Calculated properties

compound	space group	system	theory	remark	result
Zr2HfSe6	No. 164	-	PBEsol	doubtful	average DOS within approximately ±0.2 eV of the Fermi level 0.406 states/eV per atom
Cd3BN3	No. 123	uniaxial strain ∥ [100]: +2%	PBEsol	-	average DOS within approximately ±0.2 eV of the Fermi level 0.083 states/eV per atom; E(ε) − E(0) 2.371 meV/atom; stress along the uniaxial loading direction (positive for tension) 2.894 GPa
Ti4Mo2CN	No. 164	at a pressure of 2 GPa	LDA	-	average DOS within approximately ±0.2 eV of the Fermi level 0.909 states/eV per atom
ordered PtNiGe0.5Si1.5	No. 6	uniaxial strain ∥ [100]: +2%	WC	-	average DOS within approximately ±0.2 eV of the Fermi level 0.258 states/eV per atom
CdCuO2	No. 115	-	LDA	-	average DOS within approximately ±0.2 eV of the Fermi level 0.232 states/eV per atom; Fermi velocity averaged over the Fermi surface 5.000 10⁵ m/s; Hill-averaged shear modulus GH 35.63 GPa; Hill Young's modulus EH 99.13 GPa; C11 290.7 GPa; C12 249.6 GPa
YP2	P6/mmm	-	PBE	-	average DOS within approximately ±0.2 eV of the Fermi level 0.390 states/eV per atom; Fermi velocity averaged over the Fermi surface 9.209 10⁵ m/s
NaGa4	No. 139	uniaxial strain ∥ [001]: +0.5%	AM05	-	average DOS within approximately ±0.2 eV of the Fermi level 0.201 states/eV per atom; E(ε) − E(0) 0.217 meV/atom; stress along the uniaxial loading direction (positive for tension) 0.562 GPa
Sb2Al3P2As3	No. 160	-	r²SCAN	-	average DOS within approximately ±0.2 eV of the Fermi level 0.214 states/eV per atom
ordered Sr0.5Ca0.5RuO3	No. 121	-	PBE	-	average DOS within approximately ±0.2 eV of the Fermi level 0.461 states/eV per atom; spin polarization near the Fermi level -45.58 %; largest on-site spin moment 1.333 μB
Mo2ReS5Se	No. 156	-	PBE+D3(BJ)	-	average DOS within approximately ±0.2 eV of the Fermi level 0.361 states/eV per atom; spin polarization near the Fermi level 23.42 %; largest on-site spin moment 0.433 μB
CrFeB4	No. 187	-	LDA	-	average DOS within approximately ±0.2 eV of the Fermi level 0.478 states/eV per atom
IrCoGeSi	P21	+2% uniaxial strain along [001], other dimensions held	r²SCAN	doubtful: the average over energy may be far from the value at the Fermi level itself, and can even change the other way	average DOS within approximately ±0.2 eV of the Fermi level 0.331 states/eV per atom
GaAlNAs	R3m	-	PBE	-	average DOS within approximately ±0.2 eV of the Fermi level 0.155 states/eV per atom; Fermi velocity averaged over the Fermi surface 4.793 10⁵ m/s
TiGeSi	No. 22	uniaxial strain ∥ [100]: -1.5%	PBE	-	average DOS within approximately ±0.2 eV of the Fermi level 0.373 states/eV per atom
ScIn3B3	No. 160	+1.5% (0001) biaxial strain	PBE	-	average DOS within approximately ±0.2 eV of the Fermi level 0.390 states/eV per atom
delta-tungsten mononitride	No. 187	-	LDA+SOC	-	average DOS within approximately ±0.2 eV of the Fermi level 0.544 states/eV per atom; Fermi velocity averaged over the Fermi surface 6.464 10⁵ m/s
Mo3RuPt2Si3	P3m1	-	PBE	-	average DOS within approximately ±0.2 eV of the Fermi level 0.389 states/eV per atom
ordered Si2.5Ge0.5C2	No. 119	uniaxial strain ∥ [001]: +1.5%	LDA	-	average DOS within approximately ±0.2 eV of the Fermi level 0.139 states/eV per atom
RePtSb	No. 216	same cell size and shape as MnPtSb	PBEsol	-	average DOS within approximately ±0.2 eV of the Fermi level 1.490 states/eV per atom; Fermi velocity averaged over the Fermi surface 2.698 10⁵ m/s; spin polarization near the Fermi level -8.46 %; largest on-site spin moment 0.939 μB
SrAu5	No. 191	uniaxial strain ∥ [0001]: +1.5%	r²SCAN	-	average DOS within approximately ±0.2 eV of the Fermi level 0.297 states/eV per atom; E(ε) − E(0) 1.736 meV/atom; stress along the uniaxial loading direction (positive for tension) 1.865 GPa
ZrNbC2	No. 166	same cell size and shape as TiNbC2	PBEsol	-	average DOS within approximately ±0.2 eV of the Fermi level 0.281 states/eV per atom; Fermi velocity averaged over the Fermi surface 6.760 10⁵ m/s
FeCoB2	No. 31	-1.5% (010) biaxial strain	PBE	-	average DOS within approximately ±0.2 eV of the Fermi level 0.569 states/eV per atom; spin polarization near the Fermi level -64.46 %; largest on-site spin moment 1.272 μB; E(ε) − E(0) 4.675 meV/atom; avg. in-plane stress (+ = tension) -6.605 GPa
CaRuO2S	No. 123	-	PBEsol	-	average DOS within approximately ±0.2 eV of the Fermi level 0.528 states/eV per atom; spin polarization near the Fermi level 14.79 %
ordered CuReP0.5As0.5	No. 99	same cell size and shape as Cu2Mn2PAs	LDA	-	average DOS within approximately ±0.2 eV of the Fermi level 0.890 states/eV per atom; largest on-site spin moment 0.000 μB